Computed values

Crystal  Space group  Case  Method  Remark  Result
BiSbSeTe2  R3m  -  PBE+D3(BJ)  -  lattice constant a 4.244 Å; lattice constant c 29.50 Å; density 7.196 g/cm³; mean distance to the nearest neighbour 3.018 Å; mean spacing of the layers 9.835 Å
ordered Ga0.2Al0.8As  Cm  -  PBEsol  doubtful  electron effective mass 0.32 electron masses
ordered Hf0.5Zr0.5O2  P2_1  -  PBE  -  formation energy -3.44 eV per atom
(1 1 0)-oriented ordered Sn0.5Ge0.5Te surface  P4/mmm  12.2-Å-thick slab  r2SCAN  doubtful: it includes the strain energy of another functional's geometry  surface energy 0.12 J/m²
ordered Cd0.5Zn0.5O  P3m1  substitutional bismuth on the cadmium site (Bi_Cd), substitution level 1/9  PBEsol  -  lattice constant a 3.382 Å; lattice constant c 5.705 Å; mean distance from the doped site to its 4 nearest neighbours 2.218 Å; change in volume per atom 1.388 %
FePt4Ni3  P-4m2  neutral antisite iron on the nickel sublattice (Fe_Ni) (next to 4 Ni and 8 Pt), 32-atom cell, chemical potentials of the pure elements  AM05  doubtful: it includes the strain energy of another functional's geometry  formation energy -0.25 eV
alpha-Ta2C  P-3m1  Mo substituting for Ta, 1 in 18  PBEsol  -  density of states within about 0.4 eV of the Fermi level 0.303 states/eV per atom
GeBi2Te4  R3m  2D sheet, layer number N = 1  PBE  doubtful  electron affinity 4.88 eV
Zr2CN  R-3m  O substituting for N, 1 in 7  PBEsol  -  lattice constant a 3.263 Å; lattice constant c 16.01 Å; mean distance from the doped site to its 6 nearest neighbours 2.361 Å; change in volume per atom 0.033 %
ScGaAlN3  P3m1  (11-20) surface, 4.6 Å film  PBE  -  ionization energy 4.08 eV
Hf3Sb2S3  P-62m  (10-10) surface, 18.8 Å film  PBE  doubtful: it includes the strain energy of another functional's geometry  surface energy 1.04 J/m²
Sb2SSeTe  Pm  2D sheet, layer number N = 1  PBE+D3(BJ)  -  cleavage energy 0.39 J/m²